First-principles data

| crystal | symmetry | system | functional | remark | result |
|---|---|---|---|---|---|
| PtCu3 | Pm-3m | - | vdW-DF2 | - | DOS within ~0.2 eV of E_F 0.371 states/eV per atom; mean Fermi velocity ⟨v_F⟩ 6.997 10⁵ m/s; VRH shear modulus G 37.03 GPa; VRH-averaged elastic modulus E 100.6 GPa; single-crystal elastic constant C11 146.2 GPa; single-crystal elastic constant C12 104.5 GPa |
| Ge₂Ga₂Te₅ | P3̄m1 | - | optB88-vdW | - | DOS within ~0.2 eV of E_F 0.408 states/eV per atom |
| Li2PdAl | F-43m | on the lattice of Li2AgAl | DFT (PBEsol) | - | DOS within ~0.2 eV of E_F 0.392 states/eV per atom; mean Fermi velocity ⟨v_F⟩ 8.132 10⁵ m/s |
| MoVS₄ | - | two-dimensional crystal, cell parameters taken from HfVS₄ | DFT (r2SCAN) | - | DOS within ~0.2 eV of E_F 0.514 states/eV per atom; spin polarisation of the electronic states near the Fermi level 93.16 %; maximum atom-resolved spin moment 1.399 μ_B |
| Nb₂W₅ | C2/m | (010)-plane biaxial strain: -1.5%, cell clamped out of plane | DFT (PBEsol) | - | DOS within ~0.2 eV of E_F 0.417 states/eV per atom; energy difference ΔE with respect to the unstrained lattice 16.01 meV per atom; half-trace of the in-plane stress tensor (compression negative) -10.50 GPa |
| AuGaSeTe | P4/mmm | - | DFT (r2SCAN) | doubtful | DOS within ~0.2 eV of E_F 0.610 states/eV per atom |
| GeInSbSe4 | R3m | - | LDA (VWN) | - | DOS within ~0.2 eV of E_F 0.372 states/eV per atom |
| KIn₂CP | P4mm | (110) in-plane biaxial strain of -0.75% | PBEsol+SOC | doubtful | DOS within ~0.2 eV of E_F 0.167 states/eV per atom |